Computed values

conversion of Al(N(CH3)2)2 and TaI5 into Al(N(CH3)2)2I and TaI4 (all adsorbed) on the aluminum-terminated (110) face of Al3Ta; harmonic transition-state theory on optB88-vdW//rev-vdW-DF2 (remark: the same calculation in rev-vdW-DF2 missed its lab check on barriers); log10 of the forward rate coefficient in s⁻¹ per surface site at 200 °C, for unit coverages of the reactants: 13.0; log10 of the forward rate coefficient in s⁻¹ per surface site at 300 °C, for unit coverages of the reactants: 13.0; log10 of the forward rate coefficient in s⁻¹ per surface site at 400 °C, for unit coverages of the reactants: 12.9; lg(k_rev/s⁻¹) at 300 °C, site-normalised, unit coverages: -2.2
4H-silicon carbide, Hf dopant on a C site, 4H structure at 300 K, Hf relaxed to an interstitial-like position next to the vacant hexagonal carbon site, defect charge +2, 1×10²⁰ defects per cm³, relaxation time approximation excluding scattering by free carriers; PBEsol (partly with r²SCAN force constants) + T-matrix and Boltzmann transport (remark: the same calculation in r2SCAN missed its lab check on dopants that give free carriers; the defect's scattering is probably a little low; from a small supercell, whose images affect the defect strongly); 50% accumulation frequency of the lattice thermal conductivity: 2.0 THz; mean free path below which phonons carry 50% of the heat: 1100 nm
adsorbed RuOF on Ru(0001); r²SCAN+rVV10//rev-vdW-DF2 (remark: the same calculation in rev-vdW-DF2 missed its lab check on binding energies; may be bound too weakly, as this method favours another spin); harmonic free energy of adsorption at 10 Pa and 200 °C: -3.92 eV; harmonic free energy of adsorption at 10 Pa and 300 °C: -3.65 eV; harmonic free energy of adsorption at 10 Pa and 400 °C: -3.38 eV
bare Cu(111), surface Cu atom (bonded to 9 Cu, and to In of the adsorbate; level with the adsorbate-free surface's top heavy atom; one of 3 alike) beside reacted InMe3 (split into CH3In (on Cu) and 2 × CH3 (on Cu)), coverage 1.14 per nm²; r²SCAN on r²SCAN+rVV10 geometries (remark: other products may be lower); net Bader charge of the copper atom in the ground state: -0.13 e; Bader charge of Cu with the core hole (hole charge included): 0.37 e; difference between the highest and lowest initial-state Cu 2p3/2 shifts of like atoms: 0.16 eV
hydrogen atom replacing selenium in a free-standing 1T-SnSe2 monolayer; r²SCAN+rVV10 (remark: depends on the cell's size; not checked against measurements); uncharged-defect formation energy (μ from H2 gas and solid Se): 1.68 eV
single Hf atom on suspended single-layer 1H-WS2 with one V_S in the top face, at the saddle point for penetration through the sheet; r²SCAN+rVV10; sheet deformation energy: 8.27 eV
aqueous cleavage of the Sb-O bond of Sb(OH)2-OSb(OH)2 (a cluster model of the native oxide of a III-V compound of Sb) by OH⁻, associative pathway, 3 additional explicit waters, etchant concentration 1 mol/L; r²SCAN-D4/SMD//B3LYP-D4 (remark: this method missed its lab check); Gibbs free energy of the reactant complex relative to the separated reactants at 25 °C: -6.6 kJ mol⁻¹; ΔG‡(TS1) vs. separated reactants (Sb–O formation + H transfer, 25 °C): 11.2 kJ mol⁻¹; ΔG of the adduct intermediate with respect to the separate reactants at 25 °C: -0.6 kJ mol⁻¹; Gibbs energy of the second transition state relative to the separated reactants (Sb-O forms and Sb-O breaks, 25 °C): 13.6 kJ/mol; ΔG(separated reactants → product complex) at 25 °C: 3.5 kJ mol⁻¹
rhombohedral Bi3Se4 (space group R-3m), r²SCAN geometry; DFT-HSE06 (remark: without dispersion, so weakly bound layers or chains may lie too far apart); average Fermi velocity: 6.34 ×10⁵ m/s
underdense amorphous InGaZnO4 of density 4.75 g/cm³, O atom (bonded to 1 Ga and 2 Zn; 3.78 Å from the defect) at interstitial H (charge +1; as a hydroxyl; nearest metals Zn at 2.4 Å, Zn at 2.4 Å, Ga at 2.7 Å, In at 2.9 Å and Zn at 3.4 Å); DFT-r2SCAN (remark: such values missed their lab check; a learned potential made the glass); ¹⁷O NMR quadrupolar coupling parameter C_Q: 4.10 MHz; ηQ: 0.45
gas-phase dissociation CoH(chd)⁺ (rearranged) → Co(chd) + H⁺, chd: 1,3-cyclohexadiene; ωB97M-V//ωB97X-D3(BJ) (remark: not checked against measurements; spin-contaminated; a ground state's spin is unsure); energy change on dissociation at 0 K: 10.01 eV
tetragonal niobium arsenide (space group I4_1md), isolated [100] nanowire with a diameter of 0.81 nm, made, 10-atom Nb5As5 repeat unit; DFT-r2SCAN; average change in bond distances from the unrelaxed bulk cut to the optimized geometry: 0.6 %; maximum internuclear distance across the wire: 7.8 Å
gas-phase reaction Si(NH2)3(NMe2) → Si(NH2)3 + NMe2; a collision-limit estimate on ωB97M-V//PBE0-D3(BJ) (remark: not checked against measurements); upper-bound log10 k(p→∞) at 200 °C, with k in s⁻¹: -25.9; upper-bound log10 k(p→∞) at 300 °C, with k in s⁻¹: -17.8; upper-bound log10 k(p→∞) at 400 °C, with k in s⁻¹: -12.2
monoclinic hafnium oxide (space group P2_1/c), Li dopant on a Hf site, total spin moment of 1 μB in the -2 charge state and 0 μB in the -3 charge state; DD-r²SCAN (remark: one charge is never the lowest (negative U); such values missed their lab check); vertical optical emission energy, conduction band to defect, charge -2 before capture: 3.09 eV
In-Ga-O in the amorphous phase (In:Ga at. ratio 1:2), Ga atom (neighbours O at 1.83, 1.93, 1.93 and 2.34 Å; H at 1.53 Å; nearest metal Ga at 3.00 Å; 1.53 Å from the defect) at an O vacancy holding one H (charge -1; as H on metal; the missing O was bonded to 1 In and 3 Ga; nearest metals In at 2.0 Å, Ga at 2.1 Å, Ga at 2.2 Å, Ga at 2.4 Å and Ga at 3.2 Å); r²SCAN ΔSCF (remark: not checked against measurements; a learned potential made the glass; metals trap two of the electrons, and in HSE06 such forms are almost never as stable as charge +1; without the cell's charged background, about 0.2 eV higher per unit of positive charge); Ga 2p BE shift vs. mean Ga BE of the defect-free film: -0.50 eV
Si(111), with one H on each top Si atom, etch step (*Si)GeCl3 + HCl(g) → *SiH + GeCl4(g) (HCl breaking the last Ge-Si back bond), 1.15 nm² cell; transition-state theory on HSE06-D3(BJ)//r²SCAN+rVV10 with a CCSD(T) cluster correction (remark: r2SCAN+rVV10 missed its lab check on barriers); log₁₀[r(1 Torr, 25 °C)/s⁻¹] for reaction from the gas phase (r per free site): -40.1; log₁₀[r(1 Torr, 250 °C)/s⁻¹] for reaction from the gas phase (r per free site): -21.6; log₁₀[r(1 Torr, 600 °C)/s⁻¹] for reaction from the gas phase (r per free site): -11.6; log10 of the elementary-step rate constant in s⁻¹ from the adsorbed state at T = 25 °C: -34.4; log10 of the elementary-step rate constant in s⁻¹ from the adsorbed state at T = 250 °C: -14.6
bixbyite-structure Y2O3(111) fluorinated to 3.1 F per nm², 1.94 nm² supercell; HSE06-D3(BJ)//r²SCAN+rVV10; E_HOMO of the slab (vs. vacuum level): -6.75 eV; lowest empty electronic level of the slab, measured from vacuum: -1.59 eV
Hf-for-Mo substitution in a freestanding 2H-phase MoTe2 monolayer; rev-vdW-DF2 (remark: not checked against measurements); defect formation energy in the neutral charge state, with chemical potentials set by hcp Hf and bcc Mo: -0.52 eV
SiMe3F adsorbed on fluorinated α-Al2O3(0001), with 15.3 bridging F per nm², undissociated, 0.73 molecules/nm²; r²SCAN+rVV10 (remark: not checked against measurements); ΔE_ads (negative means binding): -0.33 eV
beta-silicon nitride (space group P6_3/m), Cr dopant on a Si site, total spin moment of 2 μB in the 0 charge state and 3 μB in the -1 charge state; HISS (remark: such values missed their lab check); PL band width W(0 K) for electron capture by the 0 state: 0.66 eV; PL band width W(0 K) for hole capture by the -1 state: 0.64 eV
(11-24)[1-100] symmetric tilt grain boundary in AlB2-type TiB2; DFT-r2SCAN (remark: not checked against measurements; a lower structure may exist); separation energy per unit area with respect to the crystal's relaxed free surfaces: 4.49 J/m^2
Pca2₁ Hf0.5Zr0.5O2 with In on 3.12% and Ta on 3.12% of the cation sites, σ = 0, single SQS configuration, Hf15Zr15InTaO64; DFT-r2SCAN (remark: not checked against measurements); bulk modulus K (VRH): 208 GPa; VRH shear modulus: 110 GPa
gaseous Rh(MeCp)(chd), 10 Pa in 100 Pa of N2, chd: 1,3-cyclohexadiene; unimolecular rate theory on ωB97M(2)//PBE0-D3(BJ) (remark: the same calculation in ωB97M-V missed its lab check on main-group rates; faster routes may be missing; the fastest channel needs a change of spin, so may be far slower); log k upper limit (base 10, k in s⁻¹) for total one-step unimolecular decomposition at 100 °C: -31.8; log k upper limit (base 10, k in s⁻¹) for total one-step unimolecular decomposition at 200 °C: -20.7; log k upper limit (base 10, k in s⁻¹) for total one-step unimolecular decomposition at 300 °C: -13.4; log k upper limit (base 10, k in s⁻¹) for total one-step unimolecular decomposition at 400 °C: -8.4; lower bound on decomposition temperature T_dec, defined by a total one-step unimolecular rate of 0.01 s⁻¹: 590 °C
the aqueous cleavage of the Ge-H bond of Ge(GeH3)2F-H (a cluster model of germanium) by F⁻, 3 further explicit waters, etchant at 1 mol/L, associative path; r²SCAN-D4/SMD//B3LYP-D4 (remark: this method missed its lab check; a structure keeps a stray imaginary mode); ΔG(separated reactants → product complex) at 25 °C: 2.5 kJ mol⁻¹
tetragonal niobium phosphide (space group I4_1md), isolated [100] nanowire with a diameter of 0.61 nm, made, 6-atom Nb3P3 repeat unit; RPBE on rescaled r²SCAN geometries (remark: not checked against measurements); E − E_bulk per atom at 0 K: 1.011 eV per atom; (E − E_bulk)/A at 0 K (A the nominal surface area): 1.51 J/m^2
amorphous In-Ga-Zn oxide (In:Ga:Zn = 1:1:4), Zn atom (bonded to 4 O; 3.60 Å from the defect) at interstitial H (charge -1; as H on metal; nearest metals Zn at 1.7 Å, Zn at 1.8 Å, Zn at 2.4 Å, Zn at 2.6 Å and Zn at 2.6 Å); LAK on r²SCAN geometries (remark: such values missed their lab check; a learned potential made the glass; usually not the lowest form at this charge); electric quadrupole interaction constant C_Q(⁶⁷Zn): 12.1 MHz
Mo (110), bare, reaction Mo(cht)(CO)3 → Mo(cht)(CO)2* + CO* (Mo(cht)(CO)3 = tricarbonyl(cycloheptatriene)molybdenum) at a full inhibitor layer of pyridine (bound by pyridine → C5H4N* + ½ H2; 4.6 per nm²), less one molecule per cell,, A = 1.54 nm², P = 10 Pa; transition-state theory on optB88-vdW//r²SCAN+rVV10 (remark: not checked against measurements; from a constrained structure, not a true saddle; the inhibitors move aside, over an unknown barrier; the top may be a constrained point on the way into the layer; with estimated vibrations); activation energy of the reaction from the adsorbed state, from the local Arrhenius slope at 250 °C: 1.55 eV; log10 of the rate constant from the adsorbed state in s⁻¹ at 250 °C: -4.2; lg of the reactive collision probability at the surface at 250 °C: -14.4
the gas-phase ion-pair formation e⁻ + InCl2(OCH2CF3) → InCl(OCH2CF3)⁺ + Cl⁻ + e⁻; r²SCAN-D4//ωB97X-D3(BJ) (remark: not checked against measurements); thermodynamic threshold energy at 0 K: 7.85 eV
monoclinic Al7BN8 (space group Cm), W dopant on an Al site, ordered alloy, Wyckoff position 4b coordinated by 4 N atoms at 1.90 Å on average, in the growth limit that minimizes the defect formation energy, with W and Al chemical potentials of 0 and -2.23 eV referenced to the pure elements; r²SCAN with HSE06 band edges (remark: the host itself is unstable; the chemical potentials are unsure; an unsure finite-size correction; not checked against measurements); defect formation energy of the +3 charge state for EF at the valence band edge: -4.92 eV; defect formation energy of the -3 charge state for EF at the valence band edge: 17.54 eV
surface decomposition of SiClF* to SiF* + Cl* on the Si termination of TiSi2(111) in the C54 phase; harmonic transition-state theory on r²SCAN+rVV10//rev-vdW-DF2 (remark: the same calculation in rev-vdW-DF2 missed its lab check on barriers; the saddle has no imaginary mode on a rigid slab; the surface itself rearranges); 200 °C forward rate constant, log10(k/s⁻¹): 5.6; 300 °C forward rate constant, log10(k/s⁻¹): 6.7; 400 °C forward rate constant, log10(k/s⁻¹): 7.5; lg(k_rev/s⁻¹) at 300 °C, site-normalised, unit coverages: 9.8
gaseous CCl4, name: carbon tetrachloride; ωB97X-D3(BJ); charge on the C atom from Hirshfeld population analysis (HPA): 0.04 e; Hirshfeld charge on each Cl atom: -0.01 e
interstitial Cl in amorphous In-Ga-Zn oxide (In:Ga:Zn = 2:3:1), at a site where it rests at charge -1 as a chloride ion, with Cl bonded to In at 2.56 Å, In at 2.74 Å, Fermi level at the conduction band minimum, against ½Cl2; DFT-HSE06 (remark: a learned potential made the glass; not checked against measurements; one site in one model; includes a lasting rearrangement of the glass); E^f (q = -1): -0.52 eV
amorphous In-Ga-Zn oxide (In:Ga:Zn = 3:1:1), Zn atom (bonded to 4 O; 2.47 Å from the defect) at an O vacancy (charge 0; the missing O was bonded to 2 In, 1 Ga and 1 Zn; nearest metals In at 1.4 Å, Ga at 1.7 Å, Zn at 2.5 Å, In at 2.5 Å and In at 3.7 Å); DFT-r2SCAN (remark: such values missed their lab check; a learned potential made the glass); electric quadrupole interaction constant C_Q(⁶⁷Zn): -29.3 MHz; ηQ: 0.48